First-principles data

Compound  Case  Theory  Remark  Result
densified vitreous SiO2  one Cl2 molecule, diffusion bottleneck of a single cell, in an Si9O9 ring, centered 1.81 Å from the closest atom of the guest-free glass, closest contact d(Cl–O) = 2.54 Å  PBE0-D3(BJ) on r2SCAN+rVV10 geometries  not checked against measurements; the glass is a bond-switching model; for the intact gas, which may also react with the glass  gas permeation barrier, taken as the maximum insertion energy along the easiest path through the glass with respect to the free gas 3.30 eV; overall diffusion barrier along the optimal minimum-energy path (MEP) through the glass, referenced to the lowest-energy site 2.99 eV
porous carbon-doped oxide (SiCOH) with a methyl-to-silicon ratio of 2:3 (Si27C18O45H54 supercell)  one CO2 molecule, diffusion bottleneck in a single cell, its center 2.5 Å from the closest atom of the guest-free glass, closest contact d(O–H) = 2.64 Å  r2SCAN on r2SCAN+rVV10 geometries  not checked against measurements; the glass is a bond-switching model; one of the path's saddles is unconfirmed, so the barrier may be too low  gas permeation barrier, taken as the maximum insertion energy along the easiest path through the glass with respect to the free gas -0.05 eV; overall diffusion barrier along the optimal minimum-energy path (MEP) through the glass, referenced to the lowest-energy site 0.12 eV
Si40C44H60 model of a-SiC:H at 42 at% H  one CO molecule, diffusion bottleneck in a single cell, its center 1.62 Å from the closest atom of the guest-free glass, closest contact d(O–H) = 2.02 Å  r2SCAN+rVV10  not checked against measurements; the glass is a bond-switching model; for the intact gas, which may also react with the glass  gas permeation barrier, taken as the maximum insertion energy along the easiest path through the glass with respect to the free gas 0.98 eV; overall diffusion barrier along the optimal minimum-energy path (MEP) through the glass, referenced to the lowest-energy site 1.07 eV; zero-point energy correction to the permeation barrier 0.05 eV
amorphous-phase Si4O5N2  one NO molecule  r2SCAN+rVV10  not checked against measurements; a learned potential made the glass; the search can miss sites where the gas takes an electron or reacts  median E_a for permeation (highest transition state on the easiest route through the glass vs. the free gas, n = 5 cells) 1.24 eV; gas permeation activation barrier with zero-point vibrational energy (free gas to the highest point on the easiest path through the amorphous matrix, median for 5 cells) 1.30 eV
amorphous silicon oxycarbide with 9% C and no H (modelled as Si42C10O64)  one H2 molecule  rev-vdW-DF2 on r2SCAN+rVV10 geometries  not checked against measurements; the glass is a bond-switching model  median E_a for permeation (highest transition state on the easiest route through the glass vs. the free gas, n = 5 cells) 0.18 eV; activation energy for diffusion, from the most stable site to the top of the easiest path through the glass (median of 5 cells) 0.33 eV
OSG network (SiCOH) of composition Si22C22O33H66 with as many CH3 groups as silicon atoms  one H2 molecule, closest guest–host pair H···H at 2.34 Å, in one cell's bottleneck centred 2.02 Å from the nearest atom of the glass without the guest  rev-vdW-DF2 on r2SCAN+rVV10 geometries  not checked against measurements; the glass is a bond-switching model  gas permeation barrier, taken as the maximum insertion energy along the easiest path through the glass with respect to the free gas 0.08 eV; overall diffusion barrier along the optimal minimum-energy path (MEP) through the glass, referenced to the lowest-energy site 0.22 eV
amorphous SiOCN with 11% H (modelled as Si40O40N18C10H14)  one Xe atom, at one cell's bottleneck, in a ring of 8 Si, 1 C, 2 N and 5 O atoms, centred 2.14 Å from the nearest atom of the undisturbed glass, closest contact Xe to H 2.49 Å  PBE0-D3(BJ) on r2SCAN+rVV10 geometries  not checked against measurements; the glass is a bond-switching model  gas permeation barrier, taken as the maximum insertion energy along the easiest path through the glass with respect to the free gas 1.37 eV; overall diffusion barrier along the optimal minimum-energy path (MEP) through the glass, referenced to the lowest-energy site 1.63 eV
amorphous silicon nitride with 20 at.% incorporated H (SiN:H, simulated as Si44N62H26)  one Ar atom, bottleneck of one cell, ring atoms: 7 Si and 7 N, center to nearest atom of unperturbed glass: 1.12 Å, shortest contact: 2.01 Å for Ar–H  PBE0-D3(BJ) on r2SCAN+rVV10 geometries  not checked against measurements; the glass is a bond-switching model  gas permeation barrier, taken as the maximum insertion energy along the easiest path through the glass with respect to the free gas 5.10 eV; overall diffusion barrier along the optimal minimum-energy path (MEP) through the glass, referenced to the lowest-energy site 4.71 eV
non-crystalline SiCN hydrogenated to 39 at.% H (cell formula Si36N22C28H54)  one CH4 molecule, at the bottleneck of one cell, ring of 12 Si, 5 C and 7 N atoms, centered 1.4 Å from the nearest atom of the unperturbed glass, shortest contact H–H 1.85 Å  rev-vdW-DF2 on r2SCAN+rVV10 geometries  not checked against measurements; the glass is a bond-switching model  gas permeation barrier, taken as the maximum insertion energy along the easiest path through the glass with respect to the free gas 1.88 eV; overall diffusion barrier along the optimal minimum-energy path (MEP) through the glass, referenced to the lowest-energy site 2.26 eV